DFT results

DFT (r2SCAN) run on Sc3Pt2 (space group P-3m1, trigonal) finished: unit-cell edge length a = 4.565 Å, length of lattice vector c = 5.621 Å, crystallographic density Dx = 8.593 g/cm^3, mean NN distance = 2.770 Å, mean nearest-neighbour (NN) distance of platinum for a coordination number of 8 = 2.806 Å
DFT (r2SCAN) run on Ga2Al2P3Sb (space group P3m1, trigonal) finished: unit-cell edge length a = 3.968 Å, length of lattice vector c = 13.12 Å, crystallographic density Dx = 3.787 g/cm^3, mean NN distance = 2.400 Å, mean nearest-neighbour (NN) distance of aluminum for a coordination number of 4 = 2.435 Å
r2SCAN+rVV10 run on SnZnTe2 (space group P63mc, hexagonal) finished: unit-cell edge length a = 4.254 Å, length of lattice vector c = 16.92 Å, crystallographic density Dx = 5.500 g/cm^3, mean NN distance = 2.702 Å, mean nearest-neighbour (NN) distance of zinc for a coordination number of 4 = 2.615 Å
DFT (r2SCAN) run on Ge3SSeTe (space group Imm2, orthorhombic) finished: unit-cell edge length a = 3.907 Å, b = 5.752 Å, length of lattice vector c = 12.93 Å, crystallographic density Dx = 5.217 g/cm^3, mean NN distance = 2.607 Å, mean nearest-neighbour (NN) distance of germanium for a coordination number of 6 = 2.920 Å
DFT (PBEsol) run on CoAu2Ni2 (space group I4mm, tetragonal) finished: unit-cell edge length a = 2.721 Å, length of lattice vector c = 17.70 Å, crystallographic density Dx = 14.46 g/cm^3, mean NN distance = 2.549 Å, mean nearest-neighbour (NN) distance of gold for a coordination number of 12 = 2.690 Å
DFT (r2SCAN) run on Pt2AgGa (space group P4/mmm, tetragonal) finished: unit-cell edge length a = 2.895 Å, length of lattice vector c = 7.358 Å, crystallographic density Dx = 15.28 g/cm^3, mean NN distance = 2.678 Å, mean nearest-neighbour (NN) distance of gallium for a coordination number of 12 = 2.702 Å
DFT (r2SCAN) run on D022 TaAl3 finished: unit-cell edge length a = 3.836 Å, length of lattice vector c = 8.505 Å, crystallographic density Dx = 6.951 g/cm^3, mean NN distance = 2.712 Å, mean nearest-neighbour (NN) distance of tantalum for a coordination number of 12 = 2.813 Å [experiment: a = 3.85 Å (TiAl3 type (DO22)), density = 7.02 g/cm³ (298 K)]
DFT (r2SCAN) run on TiV3 (space group P4/nmm, tetragonal) finished: unit-cell edge length a = 3.011 Å, length of lattice vector c = 12.58 Å, crystallographic density Dx = 5.845 g/cm^3, mean NN distance = 2.600 Å, mean nearest-neighbour (NN) distance of titanium for a coordination number of 13 = 2.890 Å
DFT (PBEsol) run on CoNiCu2 (space group Imm2) finished: unit-cell edge length a = 2.456 Å, b = 8.269 Å, length of lattice vector c = 4.281 Å, crystallographic density Dx = 9.348 g/cm^3, mean NN distance = 2.456 Å, mean nearest-neighbour (NN) distance of copper for a coordination number of 12 = 2.487 Å
HSE06+D3 run on Ca2In2S5, 2D form, 2L, parallel orientation, S eclipsing S finished: unit-cell edge length a = 4.006 Å, mean NN distance = 2.543 Å, vertical height h between the lowest and highest atoms = 30.13 Å, center-to-center interlayer distance = 16.99 Å
DFT (r2SCAN) run on BaCoRhP2 (space group I-4m2, tetragonal) finished: unit-cell edge length a = 3.831 Å, length of lattice vector c = 12.77 Å, crystallographic density Dx = 6.401 g/cm^3, mean NN distance = 2.492 Å, mean nearest-neighbour (NN) distance of phosphorus for a coordination number of 4 = 2.280 Å
r2SCAN+rVV10 run on Mn2Ga2Se5, 2D form, 2L, parallel orientation, Se eclipsing Se finished: unit-cell edge length a = 3.862 Å, mean NN distance = 2.471 Å, vertical height h between the lowest and highest atoms = 29.51 Å, center-to-center interlayer distance = 16.74 Å